Simulation summary

Within LDA (VWN), tetragonal Ta2W2Co [I4/mmm] (remark: not the ground state) is found to have a magnetic moment per atom of 0.0 μ_B/atom.